{"formula": "monoclinic hafnia", "sg": "P21/c, No. 14", "case": "pair made of a H interstitial and a F-on-O substitution (H_i–F_O), charge +1, spin 1/2, on the O site with 3 Hf at a mean 2.08 Å, about C1 symmetry, nucleus: O with 4 Hf at 2.12 to 2.29 Å, 2.13 Å from the atom with the most spin", "xc": "DD-PBE0 on HSE06 geometries", "remark": "this charge is never the stable one", "isotropic hyperfine parameter a for ¹⁷O [MHz]": -2.95, "¹⁷O anisotropic hfi parameter (A∥ − a)/2 [MHz]": -7.04, "spin density integrated over the atom's Voronoi cell [electrons]": 0.087}
{"formula": "InGaZnO4", "sg": "P2/m, No. 10", "case": "Tc substituting for Ga, Ga and Zn ordered in rows, charge +3, spin 1/2, about Cs symmetry, nucleus: O with 1 Tc at 1.78 Å and 2 Zn at 2.12 Å, 1.78 Å from the atom with the most spin", "xc": "HSE06", "isotropic hyperfine parameter a for ¹⁷O [MHz]": -11.3, "¹⁷O anisotropic hfi parameter (A∥ − a)/2 [MHz]": -24.8, "nuclear quadrupole coupling constant of ¹⁷O [MHz]": 5.97, "EFG asymmetry parameter η": 0.58, "spin density integrated over the atom's Voronoi cell [electrons]": 0.132, "PAW-sphere s spin population of the atom [electrons]": 0.002}
{"formula": "α-quartz SiO2", "sg": "P3221", "case": "vanadium (V, which isn't a vacancy) on Si's site, charge 0, spin 1/2, about C2 symmetry, nucleus: O with 1 Si at 1.62 Å and 1 V at 1.76 Å, 1.76 Å from the atom with the most spin, mean of 2 alike", "xc": "r2SCAN on HSE06 geometries", "remark": "in a test radical the isotropic part was over 25% off the all-electron value", "isotropic hyperfine parameter a for ¹⁷O [MHz]": 0.76, "¹⁷O anisotropic hfi parameter (A∥ − a)/2 [MHz]": -5.79}
{"formula": "corundum (aluminum oxide)", "case": "pair made of a H interstitial and a N-on-O substitution (H_i–N_O), charge -1, spin 1/2, about C1 symmetry, nucleus: O with 4 Al at 1.85 to 1.94 Å and 1 H at 2.03 Å, 2.03 Å from the atom with the most spin", "xc": "HSE06", "remark": "this charge is never the stable one", "isotropic hyperfine parameter a for ¹⁷O [MHz]": -41.0, "¹⁷O anisotropic hfi parameter (A∥ − a)/2 [MHz]": -9.23, "nuclear quadrupole coupling constant of ¹⁷O [MHz]": 2.18, "EFG asymmetry parameter η": 0.57, "spin density integrated over the atom's Voronoi cell [electrons]": 0.050, "PAW-sphere s spin population of the atom [electrons]": 0.005}
{"formula": "rutile titania", "sg": "P42/mnm, No. 136", "case": "missing Ti atom (v_Ti), charge -1, spin 1/2, about C1 symmetry, nucleus: O with 3 Ti at 1.89 to 2.03 Å, 2.46 Å from the atom with the most spin", "xc": "HSE06", "remark": "this charge is never the stable one; the state is in doubt", "isotropic hyperfine parameter a for ¹⁷O [MHz]": -10.7, "¹⁷O anisotropic hfi parameter (A∥ − a)/2 [MHz]": -5.34, "spin density integrated over the atom's Voronoi cell [electrons]": 0.029, "PAW-sphere s spin population of the atom [electrons]": 0.001, "PAW-sphere p spin population of the atom [electrons]": 0.026}
{"formula": "wurtzite ZnO", "sg": "P63mc", "case": "N on O's site next to a vacancy of O, charge +2, spin 1/2, about Cs symmetry, nucleus: O with 4 Zn at 1.94 to 1.97 Å, 3.29 Å from the atom with the most spin, mean of 2 alike", "xc": "DD-PBE0 on HSE06 geometries", "isotropic hyperfine parameter a for ¹⁷O [MHz]": -0.29, "¹⁷O anisotropic hfi parameter (A∥ − a)/2 [MHz]": -2.18, "nuclear quadrupole coupling constant of ¹⁷O [MHz]": 0.33, "spin density integrated over the atom's Voronoi cell [electrons]": 0.010}
{"formula": "ordered Hf0.5Zr0.5O2", "sg": "Pc, No. 7", "case": "N-on-O substitution (N_O), polar orthorhombic phase, Hf and Zr in alternate (001) planes, charge +2, spin 1/2, on the O site with 2 Hf and 1 Zr at a mean 2.11 Å, about C1 symmetry, nucleus: O with 2 Hf at 2.12 to 2.28 Å and 2 Zr at 2.16 to 2.20 Å, 2.52 Å from the atom with the most spin", "xc": "r2SCAN on HSE06 geometries", "remark": "in a test radical the isotropic part was over 25% off the all-electron value", "isotropic hyperfine parameter a for ¹⁷O [MHz]": -5.79, "¹⁷O anisotropic hfi parameter (A∥ − a)/2 [MHz]": -2.80}